Calculated properties

Task: estimate the hybrid DFT (HSE06) result for AgAs2O6 (C2/c).
Answer: computed E$_{g}$ (direct) 1.96 eV

Q: What does r2SCAN+rVV10 give for C14H10ClNO3S (P-1)?
A: The computed E$_{g}$ (direct) is 2.86 eV.

Q: What does hybrid DFT (HSE06) give for RbLiTl2Cl8 (R32)?
A: The computed E$_{g}$ (direct) is 3.50 eV, the computed electronic band gap E$_{g}$ with SOC included is 3.43 eV and the computed direct band gap with SOC is 3.49 eV.

Task: estimate the hybrid DFT (HSE06) result for EuK$_{4}$Ge$_{2}$Se$_{6}$ (#5).
Answer: computed E$_{g}$ (direct) 2.09 eV

Q: What does hybrid DFT (HSE06) give for KPtUS3 (Cmcm)?
A: The computed E$_{g}$ (direct) is 0.66 eV.

Q: What does hybrid DFT (HSE06) give for CrGa$_{2}$InSe$_{6}$ (#15)?
A: The computed E$_{g}$ (direct) is 1.23 eV.

Q: What does hybrid DFT (HSE06) give for Zn$_{2}$Ca$_{2}$As$_{3}$ (#12)?
A: The computed E$_{g}$ (direct) is 0.86 eV and the computed electronic band gap E$_{g}$ with SOC included is 0.81 eV.

Q: What does hybrid DFT (HSE06) give for Cu$_{2}$AgF$_{5}$ (#63)?
A: The computed E$_{g}$ (direct) is 3.14 eV.

Q: What does hybrid DFT (HSE06) give for PuCeTl$_{2}$Se$_{4}$ (#10)?
A: The computed E$_{g}$ (direct) is 2.22 eV.

Q: What does r2SCAN+U give for CsV$_{3}$O$_{19}$P$_{5}$ (#8)?
A: The computed E$_{g}$ (direct) is 0.97 eV.

Task: estimate the hybrid DFT (HSE06) result for PdBiO$_{3}$ (#11).
Answer: computed E$_{g}$ (direct) 1.43 eV, computed electronic band gap E$_{g}$ with SOC included 1.36 eV and computed direct band gap with SOC 1.37 eV

Q: What does r2SCAN+U+rVV10 give for VNaRb$_{2}$Br$_{6}$ (#225)?
A: The computed E$_{g}$ (direct) is 1.52 eV.